{"compound": "HZO", "space_group": "Pc, monoclinic", "system": "Al_Hf-Al_Zr pair, polar orthorhombic phase, Hf and Zr in alternate (001) planes, charge -2, atom: Al with 6 O at 1.90 to 2.11 Å, part of the defect", "method": "PBEsol ΔSCF on r2SCAN geometries", "remark": "such values missed their lab check, which had only other elements", "Al 2p core-level binding energy shift relative to substitutional Al on the Hf site in charge state -1 [eV]": -0.20}
{"compound": "an extra K atom in amorphous LaAlO3", "system": "Fermi level at mid-gap", "method": "PBEsol on r2SCAN geometries", "remark": "not checked against measurements; a learned potential made the glass", "stable charge state q [e]": 1}
{"compound": "aqueous cleavage of the Si-O bond of Si(OH)2-O in the ring Si(OH)2O(SiH2O)3 (a cluster model of SiO2) by water", "system": "associative route in pure H₂O, 3 explicit waters in addition to the reactants", "method": "ωB97M-V/SMD//B3LYP-D4", "remark": "this method missed its lab check", "electronic energy of the post-reaction complex with respect to the separated reactants [kJ/mol]": -31.3}
{"compound": "8-cation-layer CeO2(110) slab (fluorite, Fm-3m) in vacuum", "system": "each surface carrying 2 added HF per 42 Å²", "method": "r2SCAN+rVV10", "remark": "not checked against measurements; sensitive to the arrangement of H; the k-mesh can miss a band edge", "EEA from the bulk CB edge on the high-vacuum-level side of the film [eV]": 6.51, "depth of the bulk conduction band minimum below vacuum on the lower-vacuum-level side [eV]": 4.61}
{"compound": "zinc-blende GaAs", "space_group": "F-43m", "system": "As on Ga's site next to a vacancy of Ga, in its lowest form at each charge", "method": "r2SCAN", "trace of the relaxation volume tensor for q = -2, EF at the VBM [Å3]": -9.0, "relaxation volume ΔV_rel of the -2 charge state, Fermi energy at the conduction band edge [Å3]": -44.5, "dE_f/dε_∥ ((001) biaxial strain, tension positive, charge state -2, EF = E_VBM) [meV/%]": 47, "rate of change of the formation energy with uniaxial-stress tensile strain along [110], q = -2, Fermi energy at the valence band edge, lowest value over orientations [meV/%]": 16, "upper limit over orientations of the formation energy vs. tensile strain slope, uniaxial stress along [110], charge -2, Fermi energy at the valence band edge [meV/%]": 29}
{"compound": "Y/F co-substituted polar orthorhombic ZrO2, Y at 3.12% of the cation sublattice and F at 1.56% of the anion sublattice", "system": "0 GPa, Zr31YO63F quasirandom supercell, single configuration, single domain, 1-axis on the long axis, 3-axis on the polarization vector as defined from cubic fluorite", "method": "HSE06", "remark": "not checked against measurements", "piezoelectric coefficient d33 [pm/V]": -1.6, "piezoelectric coefficient d31 [pm/V]": -4.2, "piezoelectric coefficient d32 [pm/V]": -2.5, "piezoelectric coefficient d15 [pm/V]": -4.0, "piezoelectric coefficient d24 [pm/V]": 7.2, "effective d33,f of a film clamped by its substrate, along c [pm/V]": -3.46}
{"compound": "first intermediate in the aqueous oxidation of the Si-Si bond of Si(OH)3-SiH3 (a cluster model of silicon) by H2O2", "system": "2 further explicit waters, etchant at 1 mol/L, multistep oxidation; at this point: adduct", "method": "ωB97M-V/SMD//B3LYP-D4", "Si-Si Wiberg bond order (bond to the leaving group)": 0.83, "intrinsic atomic orbital partial charge on the central silicon atom [e]": 1.53, "q_IAO(leaving Si) [e]": 0.27}
{"compound": "vacancy of Sb beside a vacancy of Sb in free-standing monolayer antimonene (buckled honeycomb)", "method": "dielectric-dependent range-separated hybrid r2SCAN", "remark": "such values missed their lab check", "(−1/0) level relative to the valence band maximum [eV]": 1.98, "(−1/0) level's depth below the conduction band minimum [eV]": 0.55, "ε(0/-1) vs. vacuum [eV]": -3.65}
{"compound": "gaseous GeMe3Cl", "system": "name: chlorotrimethylgermane", "method": "CCSD(T)//ωB97X-D3(BJ)", "remark": "not checked against measurements; the ion is at best metastable; a dipole-bound anion wouldn't show in this basis", "adiabatic electron affinity (AEA) with the anion as a loose complex of fragments [eV]": -0.46}
{"compound": "breaking of the Ge-O bond in a cluster model of GeO2, GeF3-OGe(OH)3, by aqueous H2O2 along a pathway that preserves the latter's O-O bond", "system": "1 M etchant, 3 more waters treated explicitly, associative channel", "method": "ωB97M-V/C-PCM//B3LYP-D4", "remark": "this method missed its lab check", "free energy of intermediate 5 (adduct) at 25 °C with respect to the separated reactants [kJ/mol]": 7.6, "Gibbs free energy of TS6 (Ge-O bond cleavage) relative to the separated reactants at 25 °C [kJ/mol]": 13.1, "Gibbs energy ΔG of the post-reactive complex relative to the reactants at infinite separation (25 °C) [kJ/mol]": -11.7}
{"compound": "InGaZnO4 in a low-density amorphous state at 5.24 g/cm³", "system": "O atom (bonded to 1 In, 1 Ga and 1 Zn at 1.87 to 2.04 Å), non-defective cell, melt-quench realization 3", "method": "r2SCAN", "remark": "such values missed their lab check; a learned potential made the glass", "nuclear quadrupole coupling constant C_Q of ¹⁷O [MHz]": 5.27, "electric field gradient asymmetry parameter": 0.40}
{"compound": "wurtzite-structure ZnO containing 4.17 at.% lithium and 4.17 at.% yttrium relative to total cations", "system": "stress-free, Zn44Li2Y2O48 SQS supercell, one configuration", "method": "LDA", "remark": "not checked against measurements", "cell parameter a [Å]": 3.209, "c [Å]": 5.143}
{"compound": "Si(001)-(2×1), bare except at the reaction site", "system": "reaction Cl* + H* → HCl(g) (recombinative desorption) at facing atoms of two dimer rows (Ge-Cl and Ge-H), 2.36 nm² surface cell", "method": "rev-vdW-DF2//r2SCAN+rVV10", "remark": "not checked against measurements; a state with two lone dangling bonds may have a lower, spin-polarized form", "E_rxn to fully separated products [eV]": 1.30, "reaction energy with products still adsorbed [eV]": 0.92, "product desorption energy [eV]": 0.38}
{"compound": "the reaction Rh(CH2CHCHCH2)(Cp)* → Rh(CH2CHCHCH)(Cp)* + H* on Rh(111)", "method": "RPBE//rev-vdW-DF2", "remark": "DFT didn't follow the whole path", "Ea from the adsorbed reactant [eV]": 0.95, "transition-state energy referenced to the vapor-phase reactant [eV]": 0.38}
{"compound": "gas-phase reaction GaF3(AsH3) → GaF3 + AsH3", "method": "a collision-limit estimate on PBE0-D3(BJ)", "remark": "not checked against measurements", "log10 k∞ (s⁻¹), upper bound, 200 °C": 8.8, "log10 k∞ (s⁻¹), upper bound, 300 °C": 10.2, "log10 k∞ (s⁻¹), upper bound, 400 °C": 11.1}
{"compound": "gas-phase reaction GaMe2(NMe2) → GaMe2 + NMe2", "method": "ωB97M(2)//PBE0-D3(BJ)", "remark": "not checked against measurements", "bond-breaking enthalpy at 298 K [kJ/mol]": 345.0}